Simulation summary

Within PBEsol, MnZnHf2O6 in R3 (remark: doubtful: it includes the strain energy of another functional's geometry) is found to have a formation energy of -2.6 eV/atom.
Within SevenNet-l3i5 (machine-learned potential), RuCo5 in Amm2 (-3% biaxial strain in the (100) plane) is found to have a mean atomic volume of 11 A^3/atom.
CuNi6Co in No. 123 (+0.8% uniaxial deformation along [001]) was studied in optB88-vdW, where its density of states within about 0.2 eV of the Fermi energy equals 1.176 states/eV per atom, its spin polarisation of the electronic states near the Fermi level equals -71.49 % and its largest atomic spin magnetic moment equals 1.670 μ_B.
Within r2SCAN, GeZrO3 in No. 38 (remark: doubtful: it includes the strain energy of another functional's geometry) is found to have a formation energy of -2.5 eV/atom.